Calculated properties

Al$_2$Se$_2$S (Imm2), at 600 K by r2SCAN+rVV10 -> median speed of heat-carrying phonons along the highest-κ direction 2.1 km s⁻¹, median relaxation time τ of the heat carriers in the direction of maximum thermal conductivity 11 ps
Cu$_2$MoTe$_4$ (I$\bar{4}$2m) by r2SCAN+rVV10 and r2SCAN -> maximum TSM electromechanical coupling k² 0.5 %, thin-film piezo coefficient e31f (max.) 0.09 C m⁻², largest piezoelectric energy harvesting (PEH) figure of merit 0.08 GPa
RhRuF$_6$ (R$\bar{3}$), at 300 K by r2SCAN -> lattice thermal conductivity along the a axis within a single 100 nm grain 11 W/(m·K), κ$_L$ along b in a single 100 nm grain 11 W/(m·K), κ$_L$ along c in a single 100 nm grain 17 W/(m·K)
BaPdTe (I4$_1$md) by HSE06 + spin-orbit coupling -> 600 K intrinsic carrier concentration 7.2e+15 per cm³, 900 K intrinsic carrier concentration 4.5e+17 per cm³